DFT results

formula & symmetry & case & functional & remark & result \\
\hline
cubic selenium (Se) & #221 & (111)-oriented surface, 9.7 Å slab & vdW-DF3-opt1 & doubtful & electronic DOS in a window of about ±0.2 eV centered on the Fermi energy 0.559 states/eV per atom \\
TiIrCuAl & F-43m & (110) surface, 8.5 Å film & r²SCAN & - & electronic DOS in a window of about ±0.2 eV centered on the Fermi energy 0.675 states/eV per atom \\
YPdZn & P-62m & (10-10) surface, 6.2 Å film & r2SCAN+D3(BJ) & doubtful & electronic DOS in a window of about ±0.2 eV centered on the Fermi energy 0.611 states/eV per atom \\
trigonal CoNi3Pt2 & #164 & (10-10)-oriented surface, 6.8 Å slab & HSE12s & - & electronic DOS in a window of about ±0.2 eV centered on the Fermi energy 0.275 states/eV per atom; spin polarization ratio near the Fermi energy -3.10 % \\
tetragonal CaNiO3 & #140 & (100)-oriented surface, 5.0 Å slab & PBEsol & - & electronic DOS in a window of about ±0.2 eV centered on the Fermi energy 0.887 states/eV per atom; largest on-site spin moment 0.000 μB \\
monoclinic Fe4MnNi2Pt & #8 & (010)-oriented surface, 5.4 Å slab & HSE06 & - & electronic DOS in a window of about ±0.2 eV centered on the Fermi energy 0.212 states/eV per atom; spin polarization ratio near the Fermi energy 5.42 %; largest on-site spin moment 4.325 μB \\
orthorhombic HfPdSb & #62 & (010)-oriented surface, 8.7 Å slab & MS-PBEl & - & electronic DOS in a window of about ±0.2 eV centered on the Fermi energy 0.611 states/eV per atom \\
Cu2SiSe3 & Imm2 & - & r²SCAN & - & electronic DOS in a window of about ±0.2 eV centered on the Fermi energy 0.074 states/eV per atom \\